DFT results

HSEsol gives the yttrium scandium chloride YScCl3 (C2/m) an energy of formation of -2.04 eV/atom.
r2SCAN predicts that the plutonium nickel hydride PuNi5H6 (P3m1) has an energy of formation of -0.18 eV/atom.
r2SCAN predicts that the strontium technetium nitride SrTcN3 (C2/c) has an energy of formation of -0.54 eV/atom.
PBE predicts that LiZnSb (P63mc) has an energy of formation of -0.38 eV/atom.
r2SCAN predicts that Lu2Os3Be intermetallic (P63/mmc) has an energy of formation of -0.34 eV/atom.
r2SCAN gives the manganese zinc arsenide MnZn2As2 (P-3m1) an energy of formation of -0.25 eV/atom.
r2SCAN gives Fe2SeS3 (R-3) an energy of formation of -0.40 eV/atom.
r2SCANh predicts that ZnGa2GeN4 (I-4) has an energy of formation of -0.49 eV/atom.